Relaxed structures from a DFT study of a Ga dangling bond (backed by two As and one O) near the interface of Al2O3 on cation-terminated In0.5Ga0.5As(001)

They can include metastable forms and reference structures, such as a clean host or a free molecule. Learned potentials proposed many of the starting structures, and made any amorphous part.

A reaction's end (Al58As48Ga28H5In28NO98), relaxed in HSE06:
266
Lattice="11.849 0 0 0 11.7451 0 0.4268 0.5867 31.418" pbc="T T T"
In 0.504 0.113 0.089
H 4.895 2.659 0.119
In 6.508 5.708 0.061
O 7.939 10.647 0.099
Ga 9.077 3.106 0.15
Ga 2.496 3.509 0.261
In 11.427 6.577 0.263
In 6.162 0.133 0.441
Ga 9.01 9.32 0.828
Ga 2.961 9.183 0.854
As 4.438 4.75 1.596
As 10.26 4.721 1.686
As 1.721 1.723 1.806
As 7.776 1.739 1.801
As 1.589 7.462 1.808
As 7.579 7.51 1.771
As 10.616 10.771 1.91
As 4.494 10.644 1.998
In 0.074 3.242 3.145
In 6.039 3.259 3.126
Ga 3.145 6.117 3.232
Ga 9.153 0.371 3.317
Ga 8.922 6.098 3.27
In 6.048 9.002 3.307
In 0.152 9.1 3.322
Ga 3.082 0.377 3.375
As 4.519 1.817 4.734
As 1.726 4.652 4.654
As 7.578 4.66 4.742
As 10.354 7.589 4.696
As 7.7 10.553 4.66
As 10.418 1.854 4.793
As 4.399 7.621 4.759
As 1.743 10.574 4.779
In 6.09 0.26 6.15
In 0.141 6.142 6.141
In 0.131 0.309 6.211
Ga 3.088 3.232 6.174
Ga 8.985 3.248 6.22
In 6.022 6.157 6.204
Ga 3.081 9.113 6.237
Ga 9.011 9.084 6.161
As 7.631 7.643 7.646
As 10.365 10.559 7.636
As 7.636 1.744 7.663
As 1.735 1.772 7.665
As 4.431 4.689 7.663
As 10.383 4.706 7.651
As 1.697 7.624 7.654
As 4.476 10.577 7.658
Ga 3.094 0.293 9.115
Ga 9.008 0.273 9.115
In 6.035 3.22 9.12
In 11.959 3.22 9.126
Ga 3.067 6.157 9.108
Ga 9.011 6.175 9.098
In 6.036 9.093 9.135
In 11.938 9.088 9.113
As 10.374 1.734 10.592
As 4.444 1.759 10.592
As 1.685 4.722 10.581
As 7.64 4.713 10.565
As 4.446 7.592 10.585
As 10.368 7.608 10.598
As 1.686 10.572 10.558
As 7.638 10.556 10.59
In 6.073 0.316 12.047
Ga 3.052 3.246 12.009
Ga 9.009 3.244 12.019
Ga 3.025 9.058 11.979
Ga 8.98 9.058 12.044
In 11.959 0.267 12.084
In 6.065 6.158 12.083
In 11.96 6.16 12.101
As 4.415 10.522 13.368
As 1.67 1.834 13.494
As 7.645 1.83 13.503
As 4.434 4.673 13.497
As 10.335 10.505 13.508
As 10.376 4.66 13.553
As 7.663 7.604 13.587
As 1.681 7.666 13.562
Ga 3.087 0.284 14.759
Ga 9.003 0.306 14.898
Ga 3.067 6.136 14.939
In 5.996 9.151 14.902
In 5.981 3.21 15.012
In 11.942 3.234 15.104
Ga 9.03 6.081 15.069
In 11.821 9.013 15.071
As 1.614 10.719 16.221
As 4.515 1.49 16.338
As 7.467 10.773 16.311
As 4.509 7.578 16.385
As 10.376 1.609 16.494
As 7.65 4.56 16.528
As 1.774 4.723 16.488
As 10.398 7.451 16.678
Ga 2.903 9.062 17.417
Ga 8.764 9.113 17.497
Ga 3.072 2.921 17.63
In 6.419 6.452 17.798
In 0.418 0.509 18.008
Ga 8.872 2.833 18.007
O 1.53 8.011 18.159
In 6.093 0.4 18.274
In 0.502 6.2 18.3
O 7.383 8.166 18.385
O 1.62 2.136 18.58
O 7.849 1.503 18.922
O 4.338 3.342 18.945
H 9.635 3.723 19.028
O 2.832 10.021 19.094
O 8.762 10.161 19.117
O 3.373 6.024 19.518
O 4.355 0.706 19.591
Al 1.371 8.992 19.595
O 5.744 10.261 19.667
O 0.728 4.632 19.757
Al 4.582 4.845 19.792
O 6.069 5.839 19.784
Al 7.232 9.301 19.751
O 11.526 9.349 19.848
O 11.656 11.775 19.926
Al 1.164 2.967 20.066
Al 10.206 10.642 20.122
Al 4.06 10.796 20.142
O 11.806 6.966 20.462
Al 4.394 2.255 20.566
Al 8.032 1.479 20.741
O 11.484 2.505 20.815
O 6.293 2.211 20.89
Al 3.11 6.816 21
O 2.286 8.325 20.952
O 9.592 0.49 21.105
O 2.615 2.937 21.081
Al 0.471 5.519 21.24
O 7.209 8.21 21.184
Al 11.028 8.345 21.333
O 4.77 4.025 21.373
Al 6.214 6.713 21.353
O 9.608 9.539 21.403
O 8.587 3.098 21.491
Al 11.439 0.843 21.612
O 3.21 10.627 21.795
Al 10.314 3.285 21.934
Al 6.73 3.686 21.902
O 7.366 11.931 21.906
O 2.134 5.663 21.99
O 4.568 6.926 21.981
O 4.327 1.203 22.156
O 10.975 4.91 22.225
O 6.95 5.436 22.345
O 1.263 0.926 22.37
Al 3.082 4.082 22.427
O 9.912 7.389 22.455
Al 8.511 8.548 22.48
O 0.358 9.043 22.523
Al 2.175 9.255 22.47
Al 6.007 1.091 22.592
Al 9.003 11.482 22.786
Al 2.891 12.122 22.793
O 10.887 11.432 23.004
O 11.022 2.32 23.244
O 6.546 2.689 23.345
Al 10.293 6.032 23.48
O 1.617 3.742 23.594
O 2.902 8.098 23.626
O 8.564 9.955 23.65
O 4.166 4.752 23.69
Al 1.044 2.057 23.772
Al 3.82 6.558 23.793
O 7.616 7.681 23.815
Al 11.822 10.217 23.807
O 8.859 1.145 23.936
Al 7.302 5.98 24.03
O 1.802 10.318 24.066
O 8.97 5.173 24.234
O 2.81 1.282 24.337
O 11.763 6.36 24.429
O 6.185 12.197 24.358
Al 7.355 1.759 24.579
Al 1.189 5.104 24.706
O 5.285 6.803 24.734
Al 10.316 1.674 24.895
Al 8.184 8.935 25.078
Al 2.411 8.966 25.089
O 12.096 1.445 25.217
Al 5.054 4.664 25.227
O 6.813 4.786 25.233
O 2.632 5.936 25.236
O 11.033 9.553 25.229
O 6.362 9.537 25.379
O 9.48 7.562 25.536
Al 8.545 4.137 25.708
Al 11.41 7.768 25.693
O 10.244 3.35 25.783
Al 6.095 11.221 25.84
Al 3.705 1.458 25.857
O 4.645 3.02 25.947
Al 5.405 8.153 25.894
O 7.851 2.513 26.029
O 1.253 8.307 26.208
O 3.733 8.745 26.212
O 9.759 0.497 26.271
O 1.03 4.305 26.286
O 4.593 11.814 26.529
O 8.599 9.693 26.674
Al 10.288 10.503 26.689
Al 0.738 1.035 26.818
O 4.531 5.356 26.886
Al 2.613 5.107 26.986
O 11.14 6.578 27.043
Al 9.378 6.659 27.043
O 2.394 1.471 27.09
Al 11.429 3.651 27.076
O 6.574 7.453 27.075
O 12.1 11.167 27.058
O 8.722 5.051 27.248
O 6.96 12.053 27.183
Al 8.464 1.291 27.364
Al 2.605 8.083 27.59
Al 4.847 3.664 27.694
O 11.56 2.055 27.866
O 1.916 6.441 27.972
Al 7.627 8.836 28.013
O 3.092 3.787 28.138
Al 5.591 6.329 28.124
O 10.821 9.456 28.207
Al 5.424 12.077 28.336
Al 12.102 6.202 28.438
O 4.162 7.541 28.404
O 6.035 9.682 28.374
O 4.908 2.101 28.486
O 8.673 2.672 28.523
O 6.245 4.617 28.466
O 8.863 7.465 28.457
Al 12.227 10.394 28.605
Al 3.044 1.958 28.716
Al 7.995 4.247 28.714
O 11.727 4.49 28.66
O 1.971 9.517 28.686
O 9.266 12.069 28.816
O 3.696 11.912 29.115
Al 10.636 1.342 29.244
Al 5.193 8.563 29.403
Al 9.988 8.476 29.452
O 8.427 9.505 29.495
O 11.43 7.178 29.673
O 11.813 11.748 29.727
O 6.178 7.114 29.751
Al 3.033 10.48 29.754
Al 8.094 11.165 29.774
O 6.513 11.937 29.799
O 1.717 2.184 29.917
Al 0.57 3.546 30.02
H 5.546 2.514 30.071
H 3.838 3.812 30.468
O 8.271 4.704 30.477
O 10.863 2.655 30.551
O 4.192 9.387 30.561
H 6.8 3.232 30.868
N 5.96 2.676 30.997
O 1.28 4.738 31.095
O 10.458 8.81 31.168
O 2.185 10.801 31.256

A reaction's end (Al58As48Ga28H5In28NO98), relaxed in HSE06:
266
Lattice="11.849 0 0 0 11.7451 0 0.4268 0.5867 31.418" pbc="T T T"
In 6.555 5.704 0.041
In 0.507 0.071 0.098
Ga 9.111 3.12 0.077
O 7.835 10.661 0.197
In 5.838 0.387 0.346
In 11.372 6.723 0.302
Ga 2.844 3.13 0.478
Ga 8.933 9.35 0.847
Ga 2.961 9.178 0.866
As 7.678 1.77 1.636
As 4.467 4.748 1.615
As 10.309 4.714 1.629
As 1.57 7.479 1.825
As 7.581 7.474 1.781
As 1.67 1.575 1.936
As 10.587 10.76 1.905
As 4.487 10.635 2.001
In 0.07 3.232 3.138
In 6.043 3.256 3.116
Ga 9.047 0.366 3.213
Ga 3.112 6.093 3.219
Ga 8.945 6.059 3.251
In 6.041 8.985 3.282
In 0.13 9.111 3.342
Ga 3.065 0.268 3.45
As 7.676 10.541 4.637
As 4.516 1.789 4.719
As 10.341 1.834 4.72
As 1.717 4.628 4.653
As 7.587 4.637 4.731
As 4.381 7.603 4.734
As 10.345 7.566 4.69
As 1.712 10.52 4.851
In 6.076 0.242 6.145
In 0.131 6.12 6.138
Ga 8.995 9.072 6.141
In 11.918 0.315 6.178
Ga 3.089 3.202 6.162
Ga 8.973 3.219 6.211
In 6.013 6.141 6.174
Ga 3.07 9.056 6.262
As 1.707 1.752 7.637
As 4.429 4.67 7.646
As 10.372 4.679 7.641
As 7.616 7.626 7.628
As 10.346 10.543 7.625
As 7.627 1.72 7.66
As 1.685 7.581 7.67
As 4.467 10.55 7.653
Ga 3.072 0.271 9.092
Ga 8.996 0.251 9.113
In 6.027 3.203 9.11
In 11.953 3.202 9.119
Ga 3.066 6.122 9.111
Ga 8.999 6.156 9.081
In 6.03 9.073 9.13
In 11.927 9.075 9.102
As 1.676 10.553 10.55
As 4.428 1.739 10.572
As 10.368 1.715 10.586
As 1.68 4.697 10.581
As 7.633 4.696 10.556
As 4.441 7.57 10.581
As 10.358 7.59 10.584
As 7.63 10.536 10.589
In 6.061 0.303 12.034
Ga 3.049 3.222 12.005
Ga 9.005 3.228 12.011
Ga 3.02 9.04 11.972
Ga 8.976 9.039 12.038
In 11.955 0.251 12.079
In 6.062 6.14 12.079
In 11.954 6.147 12.091
As 4.411 10.507 13.362
As 1.668 1.815 13.491
As 7.638 1.814 13.493
As 10.373 4.646 13.545
As 4.431 4.654 13.491
As 10.332 10.486 13.502
As 1.677 7.649 13.556
As 7.661 7.587 13.583
Ga 3.088 12.015 14.757
Ga 9 0.291 14.888
Ga 3.067 6.12 14.934
In 5.996 9.138 14.894
In 5.981 3.196 15.009
In 11.943 3.223 15.096
Ga 9.03 6.067 15.065
In 11.821 8.999 15.066
As 1.616 10.703 16.216
As 4.516 1.478 16.337
As 7.467 10.76 16.305
As 4.512 7.563 16.378
As 10.378 1.597 16.483
As 7.649 4.548 16.526
As 1.774 4.71 16.487
As 10.399 7.438 16.675
Ga 2.91 9.05 17.411
Ga 8.765 9.102 17.493
Ga 3.078 2.912 17.634
In 6.422 6.443 17.798
In 0.425 0.504 17.996
Ga 8.879 2.823 17.999
O 1.538 8.001 18.157
In 6.102 0.391 18.271
In 0.505 6.191 18.299
O 7.386 8.158 18.386
O 1.629 2.124 18.587
O 7.859 1.494 18.917
O 4.344 3.339 18.947
H 9.649 3.711 19.018
O 2.844 10.013 19.088
O 8.768 10.153 19.111
O 3.388 6.026 19.521
O 4.365 0.703 19.589
Al 1.382 8.986 19.59
O 5.754 10.256 19.67
O 0.743 4.621 19.756
Al 4.592 4.841 19.796
O 6.081 5.833 19.787
Al 7.241 9.293 19.753
O 11.537 9.339 19.844
O 11.663 11.764 19.912
Al 1.178 2.957 20.074
Al 10.213 10.627 20.116
Al 4.069 10.792 20.138
O 11.813 6.955 20.456
Al 4.41 2.252 20.567
Al 8.048 1.476 20.736
O 11.496 2.495 20.827
O 6.31 2.21 20.886
Al 3.126 6.817 21.003
O 2.294 8.324 20.951
O 9.604 0.481 21.097
O 2.628 2.934 21.091
Al 0.49 5.513 21.236
O 7.22 8.205 21.188
Al 11.037 8.332 21.329
O 4.786 4.023 21.376
Al 6.224 6.71 21.358
O 9.616 9.519 21.392
O 8.605 3.093 21.487
Al 11.452 0.823 21.59
O 3.21 10.63 21.788
Al 10.328 3.281 21.943
Al 6.746 3.686 21.895
O 7.387 11.936 21.911
O 2.148 5.662 21.988
O 4.582 6.933 21.988
O 4.349 1.197 22.151
O 10.995 4.908 22.222
O 6.973 5.433 22.342
O 1.265 0.93 22.363
Al 3.095 4.084 22.437
O 9.927 7.38 22.467
Al 8.525 8.54 22.482
O 0.362 9.034 22.518
Al 2.177 9.257 22.466
Al 6.028 1.097 22.592
Al 9.016 11.488 22.794
Al 2.899 12.132 22.778
O 10.899 11.426 22.987
O 11.025 2.349 23.275
O 6.572 2.696 23.342
Al 10.322 6.018 23.481
O 1.628 3.747 23.606
O 2.894 8.098 23.625
O 8.577 9.95 23.647
O 4.178 4.767 23.69
Al 1.042 2.062 23.767
Al 3.818 6.566 23.8
O 7.63 7.669 23.823
Al 11.822 10.21 23.801
O 8.886 1.139 23.96
Al 7.354 5.961 24.022
O 1.797 10.319 24.059
O 9.002 5.156 24.242
O 6.215 0.464 24.349
O 2.822 1.295 24.317
O 11.771 6.349 24.456
Al 7.38 1.774 24.581
Al 1.203 5.097 24.732
O 5.262 6.805 24.77
Al 10.327 1.704 24.93
Al 8.192 8.931 25.081
Al 2.402 8.972 25.085
O 12.104 1.44 25.213
Al 5.06 4.717 25.24
O 6.829 4.808 25.244
O 11.037 9.551 25.228
O 2.644 5.933 25.255
O 6.373 9.538 25.376
O 9.488 7.564 25.567
Al 8.568 4.152 25.744
Al 11.41 7.757 25.714
Al 3.735 1.471 25.826
O 10.273 3.374 25.845
Al 6.124 11.229 25.82
O 4.643 3.054 25.939
Al 5.398 8.17 25.907
O 7.877 2.525 26.034
O 1.253 8.302 26.211
O 3.727 8.776 26.201
O 9.783 0.519 26.315
O 1.055 4.304 26.318
O 4.617 11.818 26.489
O 8.605 9.719 26.663
Al 10.302 10.512 26.68
Al 0.75 1.033 26.808
O 4.531 5.364 26.922
O 2.413 1.457 27.047
Al 2.626 5.1 27.018
O 12.122 11.163 27.049
Al 11.468 3.669 27.142
O 11.142 6.564 27.084
Al 9.376 6.683 27.085
O 6.569 7.503 27.106
O 6.987 12.054 27.176
O 8.703 5.086 27.274
Al 8.48 1.309 27.401
Al 2.615 8.097 27.581
Al 4.855 3.657 27.701
O 11.607 2.056 27.887
O 1.94 6.454 27.992
Al 7.629 8.912 28.017
Al 5.59 6.351 28.145
O 3.105 3.769 28.189
O 10.819 9.471 28.197
Al 5.452 12.037 28.308
O 4.91 2.062 28.421
O 4.187 7.603 28.377
O 6.028 9.774 28.398
O 8.696 2.716 28.521
O 6.234 4.625 28.5
Al 12.127 6.221 28.479
O 8.852 7.523 28.477
Al 0.389 10.39 28.594
Al 3.077 1.869 28.663
Al 7.98 4.263 28.735
O 11.856 4.49 28.743
O 1.97 9.506 28.685
O 9.262 12.129 28.897
O 3.734 11.852 29.076
Al 10.687 1.345 29.269
Al 5.212 8.6 29.402
Al 9.967 8.535 29.456
O 8.421 9.59 29.496
O 11.448 7.22 29.697
O 11.82 11.72 29.731
O 6.188 7.15 29.76
Al 3.039 10.453 29.754
O 6.51 12.063 29.811
O 1.807 2.038 29.904
H 3.582 5.434 29.876
Al 8.083 11.244 29.879
Al 0.78 3.486 30.048
H 4.851 2.501 30.167
H 4.151 5.744 30.248
O 8.313 4.771 30.456
O 10.968 2.656 30.564
O 4.199 9.377 30.577
O 1.747 4.452 31.121
N 4.884 2.756 31.161
H 5.578 3.5 31.158
O 10.411 8.858 31.173
O 2.187 10.774 31.249
